Computed values

Compound & Space group & Case & Functional & Specific surface energy [J/m2] \\
\hline
monoclinic ScRe2O6 & #14 & (0 1 0) surface plane & r²SCAN+rVV10 & 2.20 \\
orthorhombic Sc3SeS2 & #71 & (1 0 3) surface plane & r²SCAN+rVV10 & 0.71 \\